Calculations on gaseous SbOF⁻ (doublet, anion of: fluorooxoantimony) with ωB97X-D3(BJ) yield a harmonic normal-mode frequency no. 1 of 3 counted from the lowest of 219 cm^-1, a harmonic normal-mode frequency no. 2 of 3 counted from the lowest of 482 cm^-1 and a harmonic normal-mode frequency no. 3 of 3 counted from the lowest of 816 cm^-1.
With r2SCAN + Landauer transport, we obtain for O solute at the (11$\bar{2}$2)[1$\bar{1}$00] STGB in hcp Ru (interstitial, 1.06 solute atoms/nm²) (remark: this method missed its lab check on pure metals' clean boundaries; may not be converged) a ΔRA relative to the clean boundary of 0.075 fΩ m², an area-specific resistance of 0.467 fΩ m², a mean reflection coefficient for electrons of 44.0 % and an areal Landauer conductance of 0.9418 ×10¹⁵ S/m².
Calculations on an In atom (bonded to 5 O; 3.31 Å from the defect) at interstitial H (charge -1; as a hydroxyl; nearest metals In at 2.7 Å, In at 2.7 Å, Ga at 2.9 Å, In at 3.0 Å and In at 3.0 Å) in amorphous In-Ga mixed oxide with a molar In-to-Ga ratio of 1:1 with DFT (r2SCAN) (remark: such values missed their lab check, which had only other elements; a learned potential made the glass; metals trap two of the electrons, and in HSE06 such forms are almost never as stable as charge +1) yield a ¹¹⁵In NMR quadrupolar coupling parameter C_Q of 177 MHz and an electric-field-gradient (EFG) asymmetry η of 0.64.
With DFT (PBEsol), we obtain for randomly located oxygen interstitial defects (O_i) in titanium disilicide (TiSi$_2$) (space group Fddd, No. 70) (11.9 defects per 100 lattice sites) (remark: the interstitials may not be on their most stable site; not fully relaxed) an atomic RMSD from ideal lattice sites of 0.25 Å, a largest principal strain against the perfect crystal at equal volume (in any cell, uncertain by up to 2 points) of 0.7 %, a mean coordination number (CN) of an interstitial with Si atoms of 2.1 and a mean coordination number (CN) of an interstitial with Ti atoms of 0.9.
Calculations on an In atom (bonded to 6 O; to 5 O without the defect; 3.49 Å from the defect) at an O vacancy (charge 0; the missing O was bonded to 2 Ga and 1 Zn; nearest metals Ga at 1.4 Å, Ga at 1.7 Å, Zn at 2.0 Å, Zn at 3.0 Å and In at 3.2 Å) in amorphous multicomponent oxide with In, Ga and Zn cations in a mole ratio of 2:1:2 with LAK on r2SCAN geometries (remark: such values missed their lab check, which had only other elements; a learned potential made the glass) yield a ¹¹⁵In NMR quadrupolar coupling parameter C_Q of -143 MHz.
Calculations on Se replacing one Sn atom in isolated 1L puckered SnSe with r2SCAN+rVV10 + spin-orbit coupling (remark: a shallow level, mostly set by the cell's size; depends on the cell's size; the same atoms are lower as another defect; one charge is never the lowest in HSE06 (negative U); an unsure charge correction; such values missed their lab check) yield a double acceptor level (-1/-2) above E$_v$ of 0.53 eV, a double acceptor level (-1/-2) below E$_c$ of 0.77 eV and a (-1/-2) charge transition level relative to the vacuum level of -4.12 eV.
Calculations on Ti(NH)Br$_2$ adsorbed on TiN(100) exposing both N and Ti atoms with RPBE//rev-vdW-DF2 (remark: the same calculation in rev-vdW-DF2 missed its lab check) yield an E$_f$ (vs. Ti(s), HBr(g), NH$_3$(g), H$_2$(g)) of -3.91 eV.
Calculations on the etch step *GaCl2 + *N + HF(g) + H2O(g) → *GaCl2-F + *N-H + H2O(g) (HF splitting its H-F bond over GaCl2 and N, with H2O as the proton's relay) on GaN(0001), with three Cl for every four top Ga atoms (surface unit cell of 1.05 nm²) with HSE06-D3(BJ)//r2SCAN+rVV10 (remark: not checked against measurements; a higher saddle may lie on the way; other bonds change too; the polar slab has an unscreened field; the saddle covers only a later part of the step) yield a ΔE‡ relative to the adsorbed state of 2.39 eV and an apparent activation barrier relative to the separated reactants of 0.88 eV.
With PBEsol + non-self-consistent spin-orbit coupling on rescaled r2SCAN geometries, we obtain for a free-standing 2.28 nm thick (111) film of Mo (space group Im-3m) (25 atomic layers, 300 K, current along [10-1]) (remark: not checked against measurements) a width-normalized ballistic conductance at ΔE$_F$ = -0.2 eV of 15.8 G₀/nm, a width-normalized ballistic conductance at ΔE$_F$ = -0.1 eV of 15.2 G₀/nm, a width-normalized ballistic conductance at ΔE$_F$ = +0.1 eV of 13.4 G₀/nm and a width-normalized ballistic conductance at ΔE$_F$ = +0.2 eV of 15.3 G₀/nm.
Calculations on V$_{Sr}$ in tetragonal STO (charge -1, spin 1/2, about C1 symmetry, nucleus: O with 2 Ti at 1.88 to 2.07 Å and 2 Sr at 2.65 to 2.71 Å, 2.74 Å from the atom with the most spin, mean of 2 alike) with r2SCAN on HSE06 geometries (remark: this charge is never the stable one; some of the distortion may be the host's own; the sign means little, as η is near 1) yield a ¹⁷O quadrupole coupling constant of -0.97 MHz.
With r2SCAN+rVV10 on rescaled r2SCAN geometries, we obtain for Cl bound to the Ni vacancy in nickel monosilicide (NiSi) (space group Pnma, No. 62) (Cl coordinated by 5 Ni and 1 Si, one Si displaced from its site onto the Ni sublattice, vacancy formation energy included, Cl from HCl with H$_2$ as by-product, removed Ni referenced to elemental Ni) (remark: not checked against measurements) a heat of solution without zero-point correction of 5.52 eV and a solution energy including r2SCAN zero-point energy of 5.52 eV.
With DFT-LDA, we obtain for the antipolar Pbca phase of HfO$_2$ (on a (001) polar-phase template at -2% epitaxial strain, each phase in its own minimum-energy orientation) (remark: not checked against measurements) a relative energy (polar Pca2_1 film = 0) of -49.6 meV per formula unit.
With rev-vdW-DF2, we obtain for CH$_3$CH(CH$_3$)OH/γ-TiAl(110) (Al-terminated) (remark: this method missed its lab check) an adsorption energy E$_{ads}$ (negative = bound) of -0.85 eV and a ΔE$_{form}$ with CH$_4$, H$_2$O and H$_2$ gases as the energy reference of 1.28 eV.
With TASK on r2SCAN geometries, we obtain for ZnO (hexagonal, P63mc) with 6.25% Ti occupancy on the Zn site (2.6×10²¹ cm⁻³) (neutral dopants on a regular lattice, r2SCAN cell of the dopant-free crystal, SOC off) (remark: not checked against measurements; dopant states pin the Fermi level, so the carrier count is an estimate) a dopant scattering strength for electrons 1.05 eV from the band edge at scattering vector 0.60 Å⁻¹, as rms matrix element times cell volume of 32 eV Å³.
With r2SCAN-D4//ωB97X-D3(BJ), we obtain for the gas-phase dissociative ionization e⁻ + MoOCl(OEt) → MoCl(OEt)⁺ + O + 2 e⁻ (remark: not checked against measurements) a minimum energy thermochemically required for the reaction at 0 K of 14.03 eV.
Calculations on perovskite-type SrHfO$_3$ ((110) epilayer, +2% equibiaxial strain, Pnma, pseudocubic axes chosen so that a ≤ b) with DFT-LDA (remark: not checked against measurements) yield a unit-cell edge length a of 4.041 Å, a lattice constant b of 4.041 Å, a length of lattice vector c of 4.117 Å, a cell volume per formula unit of 67.17 Å3, a mean interoctahedral B–X–B bond angle of 156.1 ° and a greatest deviation of any interaxial angle from 90° of 2.2 °.